At the r2SCAN+D3(BJ) level, A15 Mo3Ge (No. 223) shows a density of states within about 0.4 eV of the Fermi level of 0.476 states/eV per atom.
At the r²SCAN level, substitutional lead in bismuth-I (substituted fraction x = 1/32) (remark: doubtful) shows a density of states within about 0.4 eV of the Fermi level of 0.225 states/eV per atom.
According to r2SCAN+rVV10, nickel germanide (Ni3Ge) (No. 194) has a density of states within about 0.4 eV of the Fermi level of 0.824 states/eV per atom.
At the r2SCAN+SOC level, aluminum-site copper in tantalum aluminum carbide (Ta4AlC3) (No. 194) (25% Cu-doped) shows a density of states within about 0.4 eV of the Fermi level of 0.318 states/eV per atom.
According to optB88-vdW, Ge substituting for Ga in Ir2Ni5Ga (Fmmm) (1 in 4) has a density of states within about 0.4 eV of the Fermi level of 1.321 states/eV per atom.
According to r2SCAN+SOC, a neutral tantalum vacancy in intermetallic TaWMo2 (No. 123) (32-atom host supercell) has a density of states within about 0.4 eV of the Fermi level of 0.592 states/eV per atom.
According to r²SCAN, titanium-site chromium in NiAs-type titanium monoselenide (substituted fraction x = 1/18) (remark: doubtful: the cells may be in different spin or electronic states, so their differences needn't come from the stated change) has a density of states within about 0.4 eV of the Fermi level of 0.701 states/eV per atom.
At the BEEF-vdW level, tin-site antimony (site 2 of 3) in intermetallic Ir5Sn7 (No. 107) (substituted fraction x = 1/21) shows a density of states within about 0.4 eV of the Fermi level of 0.373 states/eV per atom.
At the HSE06 level, intermetallic Sc4AgCu (No. 123) shows a density of states within about 0.4 eV of the Fermi level of 0.755 states/eV per atom, a spin polarisation near the Fermi level of 6.69 % and a largest spin moment on one atom of 0.430 μB.
At the MGGAC level, Y4Rh3Bi8 (P-4m2) shows a density of states within about 0.4 eV of the Fermi level of 0.598 states/eV per atom.
At the r²SCAN level, intermetallic Ni6CuIn5 (No. 187) shows a density of states within about 0.4 eV of the Fermi level of 0.532 states/eV per atom.
At the HSE06 level, palladium telluride (Pd13Te3) (No. 227) shows a density of states within about 0.4 eV of the Fermi level of 0.407 states/eV per atom.
According to r2SCAN+rVV10, a neutral Te interstitial in MnTe2 (Cmcm) (24-atom cell) has a density of states within about 0.4 eV of the Fermi level of 0.391 states/eV per atom, a spin polarisation near the Fermi level of 11.20 %, a net spin moment of the cell of 0.783 μB and a largest spin moment on one atom of 3.863 μB.
According to r²SCAN, intermetallic Mg3RhZn8 (No. 8) has a density of states within about 0.4 eV of the Fermi level of 0.223 states/eV per atom.
At the PBEsol level, a neutral Zn-on-Y antisite (8-fold site) in Y4FeZn3 (P4/mmm) (32-atom cell) shows a density of states within about 0.4 eV of the Fermi level of 0.974 states/eV per atom, a spin polarisation near the Fermi level of -29.81 % and a largest spin moment on one atom of 1.723 μB.
According to GFN1-xTB (tight binding), selenium-site bismuth (site 7 of 10) in zirconium tin platinum selenide (ZrSnPt3Se10) (No. 156) (substituted fraction x = 1/30) has a density of states within about 0.4 eV of the Fermi level of 0.419 states/eV per atom.